First-principles data

Within LAK on r²SCAN geometries, an In atom (with a share of the trapped electrons; neighbours O at 2.14, 2.23, 2.35 and 2.62 Å; nearest metal Zn at 2.90 Å; 4.02 Å from the defect) at interstitial H (charge -1; as a hydroxyl; nearest metals Zn at 2.4 Å, Ga at 2.5 Å, In at 2.6 Å, Zn at 2.7 Å and Zn at 2.7 Å) in amorphous 1:4:1 indium-gallium-zinc oxide (remark: such values missed their lab check, which had only other elements; a learned potential made the glass; it may ionize in a larger cell; metals trap two of the electrons, and in HSE06 such forms are almost never as stable as charge +1) is found to have a ¹¹⁵In NQCC (C_Q) of -319 MHz and an electric-field-gradient (EFG) asymmetry η of 0.60.
An In atom (bonded to 6 O; 3.49 Å from the defect) at interstitial H (charge +1; as a hydroxyl; nearest metals In at 2.5 Å, In at 2.7 Å, In at 2.9 Å, In at 3.2 Å and In at 3.3 Å) in a-InGaO (In:Ga = 3:1) was studied in LAK on r²SCAN geometries (remark: such values missed their lab check, which had only other elements; a learned potential made the glass), where its ¹¹⁵In NQCC (C_Q) equals 187 MHz.
Within HSE06 on r²SCAN geometries, an In atom (bonded to 5 O; 3.58 Å from the defect) at interstitial H (charge +1; as a hydroxyl; nearest metals Zn at 2.2 Å, Zn at 2.3 Å, Zn at 2.4 Å, Zn at 2.5 Å and Zn at 2.6 Å) in a-InZnO (In:Zn = 1:5) (remark: such values missed their lab check, which had only other elements; a learned potential made the glass) is found to have a ¹¹⁵In NQCC (C_Q) of 165 MHz.
An In atom (bonded to 5 O; 2.79 Å from the defect) at an O vacancy (charge +2; the missing O was bonded to 2 In and 2 Zn; nearest metals Zn at 2.2 Å, Zn at 2.7 Å, In at 2.8 Å, In at 3.0 Å and Zn at 3.1 Å) in a-InZnO (In:Zn = 1:2) was studied in r2SCAN (remark: such values missed their lab check, which had only other elements; a learned potential made the glass), where its ¹¹⁵In NQCC (C_Q) equals -128 MHz and its electric-field-gradient (EFG) asymmetry η equals 0.78.
Within HSE06 on r²SCAN geometries, an In atom (bonded to 5 O; 2.66 Å from the defect) at interstitial H (charge +1; as a hydroxyl; nearest metals Ga at 2.5 Å, In at 2.7 Å, In at 2.9 Å, Zn at 3.1 Å and Ga at 3.1 Å) in amorphous 2:3:1 indium-gallium-zinc oxide (remark: such values missed their lab check, which had only other elements; a learned potential made the glass; the sign means little, as η is near 1) is found to have a ¹¹⁵In NQCC (C_Q) of -183 MHz.
An In atom (bonded to 6 O; 3.99 Å from the defect) at an O vacancy (charge +2; the missing O was bonded to 4 In; nearest metals In at 2.3 Å, In at 2.3 Å, In at 2.5 Å, In at 2.7 Å and Ga at 3.8 Å) in a-InGaO (In:Ga = 2:1) was studied in HSE06 on r²SCAN geometries (remark: such values missed their lab check, which had only other elements; a learned potential made the glass), where its ¹¹⁵In NQCC (C_Q) equals -80 MHz.
An In atom (bonded to 5 O at 2.12 to 2.15 Å) in a-InZnO (In:Zn = 2:1) (defect-free, melt-quenched sample 5) was studied in HSE06 on r²SCAN geometries (remark: such values missed their lab check, which had only other elements; a learned potential made the glass), where its ¹¹⁵In NQCC (C_Q) equals 151 MHz.
Within r2SCAN, an In atom (bonded to 5 O; 2.69 Å from the defect) at an O vacancy (charge +2; the missing O was bonded to 4 In; nearest metals In at 2.3 Å, In at 2.7 Å, In at 2.7 Å, In at 2.8 Å and In at 3.4 Å) in a-InZnO (In:Zn = 5:1) (remark: such values missed their lab check, which had only other elements; a learned potential made the glass) is found to have a ¹¹⁵In NQCC (C_Q) of 246 MHz and an electric-field-gradient (EFG) asymmetry η of 0.24.
An In atom (bonded to 5 O and 1 H; to 6 O without the defect; 1.88 Å from the defect) at an O vacancy holding two H (charge 0; as two H on metals; the missing O was bonded to 1 In and 2 Zn; nearest metals Zn at 2.0 Å, In at 2.0 Å, Zn at 2.3 Å, In at 3.2 Å and Ga at 3.5 Å) in amorphous 3:1:2 indium-gallium-zinc oxide was studied in LAK on r²SCAN geometries (remark: such values missed their lab check, which had only other elements; a learned potential made the glass), where its ¹¹⁵In NQCC (C_Q) equals -205 MHz.
An In atom (bonded to 6 O; 3.80 Å from the defect) at an O vacancy (charge 0; the missing O was bonded to 2 Ga and 1 Zn; nearest metals Ga at 1.0 Å, Ga at 2.0 Å, Zn at 2.4 Å, Zn at 3.1 Å and Zn at 3.6 Å) in amorphous In-Ga-Zn oxide (In:Ga:Zn = 1:3:6) was studied in LAK on r²SCAN geometries (remark: such values missed their lab check, which had only other elements; a learned potential made the glass), where its ¹¹⁵In NQCC (C_Q) equals 219 MHz.
Within LAK on r²SCAN geometries, an In atom (bonded to 7 O; 3.72 Å from the defect) at an O vacancy holding one H (charge -1; as H on metal; the missing O was bonded to 1 In and 2 Ga; nearest metals Ga at 1.9 Å, Ga at 2.0 Å, In at 2.3 Å, In at 3.0 Å and Zn at 3.5 Å) in amorphous 2:1:1 indium-gallium-zinc oxide (remark: such values missed their lab check, which had only other elements; a learned potential made the glass; it may ionize in a larger cell; metals trap two of the electrons, and in HSE06 such forms are almost never as stable as charge +1) is found to have a ¹¹⁵In NQCC (C_Q) of -265 MHz.
Within HSE06 on r²SCAN geometries, an In atom (bonded to 5 O; 3.94 Å from the defect) at an O vacancy holding one H (charge -1; as H on metal; the missing O was bonded to 2 In, 1 Ga and 1 Zn; nearest metals Ga at 1.6 Å, In at 2.1 Å, In at 2.2 Å, Zn at 2.9 Å and Zn at 3.0 Å) in amorphous 3:2:1 indium-gallium-zinc oxide (remark: such values missed their lab check, which had only other elements; a learned potential made the glass; it may ionize in a larger cell; metals trap two of the electrons, and in HSE06 such forms are almost never as stable as charge +1) is found to have a ¹¹⁵In NQCC (C_Q) of 209 MHz.
Within LAK on r²SCAN geometries, an In atom (bonded to 5 O; 3.77 Å from the defect) at interstitial H (charge +1; as a hydroxyl; nearest metals Ga at 2.5 Å, In at 2.5 Å, Ga at 2.8 Å, Zn at 2.9 Å and In at 2.9 Å) in amorphous 2:1:3 indium-gallium-zinc oxide (remark: such values missed their lab check, which had only other elements; a learned potential made the glass) is found to have a ¹¹⁵In NQCC (C_Q) of -141 MHz.
An In atom (bonded to 5 O at 2.04 to 2.60 Å) in a-InGaO (In:Ga = 1:5) (defect-free, melt-quenched sample 3) was studied in HSE06 on r²SCAN geometries (remark: such values missed their lab check, which had only other elements; a learned potential made the glass; the sign means little, as η is near 1), where its ¹¹⁵In NQCC (C_Q) equals -217 MHz.
Within HSE06 on r²SCAN geometries, an In atom (bonded to 5 O; 3.99 Å from the defect) at an O vacancy (charge 0; the missing O was bonded to 4 In; nearest metals In at 1.7 Å, In at 2.2 Å, In at 2.3 Å, In at 2.6 Å and In at 3.8 Å) in amorphous In2O3 (remark: such values missed their lab check, which had only other elements; a learned potential made the glass; it may ionize in a larger cell; includes a lasting rearrangement of the glass) is found to have a ¹¹⁵In NQCC (C_Q) of -184 MHz.
Within HSE06 on r²SCAN geometries, an In atom (bonded to 5 O; 2.83 Å from the defect) at interstitial H (charge -1; as a hydroxyl; nearest metals In at 2.5 Å, In at 2.7 Å, In at 2.8 Å, In at 2.8 Å and In at 3.1 Å) in amorphous In-Zn oxide (In:Zn = 1:1) (remark: such values missed their lab check, which had only other elements; a learned potential made the glass; it may ionize in a larger cell; metals trap two of the electrons, and in HSE06 such forms are almost never as stable as charge +1) is found to have a ¹¹⁵In NQCC (C_Q) of 151 MHz.
An In atom (bonded to 5 O at 2.07 to 2.18 Å) in a-InGaO (In:Ga = 1:1) (defect-free, melt-quenched sample 7) was studied in r2SCAN (remark: such values missed their lab check, which had only other elements; a learned potential made the glass), where its ¹¹⁵In NQCC (C_Q) equals 216 MHz and its electric-field-gradient (EFG) asymmetry η equals 0.76.
An In atom (bonded to 6 O at 2.12 to 2.31 Å) in a-InGaO (In:Ga = 1:2) (defect-free, melt-quenched sample 3) was studied in HSE06 on r²SCAN geometries (remark: such values missed their lab check, which had only other elements; a learned potential made the glass), where its ¹¹⁵In NQCC (C_Q) equals 248 MHz.
Within r2SCAN, an In atom (bonded to 6 O; to 7 O without the defect; 2.61 Å from the defect) at an O vacancy (charge 0; the missing O was bonded to 3 In and 1 Zn; nearest metals In at 1.9 Å, In at 2.2 Å, Zn at 2.5 Å, In at 2.6 Å and Ga at 3.2 Å) in amorphous In-Ga-Zn oxide (In:Ga:Zn = 4:1:1) (remark: such values missed their lab check, which had only other elements; a learned potential made the glass; the sign means little, as η is near 1) is found to have a ¹¹⁵In NQCC (C_Q) of -216 MHz and an electric-field-gradient (EFG) asymmetry η of 0.91.
Within LAK on r²SCAN geometries, an In atom (with a share of the trapped electrons; neighbours O at 2.09, 2.19, 2.21 and 2.57 Å; nearest metal In at 2.74 Å; 1.56 Å from the defect) at an O vacancy with one H 3.9 Å away (charge -1; as H on metal; the missing O was bonded to 2 In and 1 Ga; the metals nearest to the vacant site are In at 1.6 Å, In at 2.0 Å, In at 2.9 Å, In at 3.5 Å and Ga at 3.5 Å) in low-density amorphous InGaZnO4 (5.24 g/cm³) (remark: such values missed their lab check, which had only other elements; a learned potential made the glass; metals trap two of the electrons, and in HSE06 such forms are almost never as stable as charge +1) is found to have a ¹¹⁵In NQCC (C_Q) of -357 MHz and an electric-field-gradient (EFG) asymmetry η of 0.09.
An In atom (bonded to 5 O; 3.66 Å from the defect) at an O vacancy holding two H (charge +2; as one H on metal and a hydroxyl; the missing O was bonded to 2 In and 2 Zn; nearest metals In at 1.9 Å, Zn at 2.1 Å, Zn at 2.2 Å, In at 2.6 Å and Zn at 3.7 Å) in amorphous In-Ga-Zn oxide (In:Ga:Zn = 5:1:3) was studied in HSE06 on r²SCAN geometries (remark: such values missed their lab check, which had only other elements; a learned potential made the glass), where its ¹¹⁵In NQCC (C_Q) equals -151 MHz.
An In atom (bonded to 5 O; 2.98 Å from the defect) at an O vacancy holding two H (charge 0; as two H on metals; the missing O was bonded to 2 In and 1 Ga; nearest metals In at 1.8 Å, In at 2.1 Å, Ga at 2.9 Å, In at 3.2 Å and In at 3.5 Å) in amorphous In-Ga-Zn oxide (In:Ga:Zn = 10:1:1) was studied in HSE06 on r²SCAN geometries (remark: such values missed their lab check, which had only other elements; a learned potential made the glass), where its ¹¹⁵In NQCC (C_Q) equals 248 MHz.
Within LAK on r²SCAN geometries, an In atom (with a share of the trapped electrons; neighbours O at 2.19 and 2.26 Å; nearest metal Zn at 2.93 Å; 2.32 Å from the defect) at an O vacancy holding one H (charge -1; as H on metal; the missing O was bonded to 1 In and 2 Zn; nearest metals Zn at 1.7 Å, Zn at 1.9 Å, In at 2.3 Å, Ga at 3.3 Å and Ga at 3.7 Å) in amorphous 1:2:1 indium-gallium-zinc oxide (remark: such values missed their lab check, which had only other elements; a learned potential made the glass; metals trap two of the electrons, and in HSE06 such forms are almost never as stable as charge +1) is found to have a ¹¹⁵In NQCC (C_Q) of 339 MHz and an electric-field-gradient (EFG) asymmetry η of 0.56.